DFT results

Compound  Symmetry  Case  observed  Functional  Result
BiAl2Te4  P-4n2  -  -  r2SCAN+rVV10  energy of formation -0.31 eV per atom
antifluorite K2S  -  phosphorus at the sulfur position  -  r2SCAN+rVV10, against HSE06's band edges  defect's donor level, below the conduction-band bottom 2.72 eV; defect's acceptor level, above the valence-band top 2.33 eV; defect's deepest level, from the nearer band edge 1.03 eV
Zr4As2O13(20-1)  C2  -  -  r2SCAN  surface energy 0.63 J/m²
KCuZnTe2  I-4m2  -  -  r2SCAN  energy of formation -0.63 eV per atom
K6CaHg4Se4  P-43m  -  -  r2SCAN+rVV10  energy of formation -0.97 eV per atom
hexagonal Y2O2S  P-3m1  -  density = 4.86 g/cm³  r2SCAN  density 4.89 g/cm³; energy above competing phases -105 meV/atom; cohesive energy 6.89 eV/atom
Mn5Rh4Au4Sn  P4/nmm  -  -  r2SCAN  energy of formation -0.42 eV per atom
Pd6Cu3Al  P21/m  -  -  r2SCAN  volume 13.8 Å³ per atom